Pb2Se3S (Fmm2) by TPSS (remark: doubtful: the cell and its end members may not have kept one structure) => energy of mixing from PbSe2 and PbS2 in the I4/mcm structure 10.84 meV/atom
PbSeS (Ima2) by DFT (LDA) (remark: doubtful: it includes the strain energy of another functional's geometry) => energy of mixing from PbSe2 and PbS2 in the I4/mcm structure 14.47 meV/atom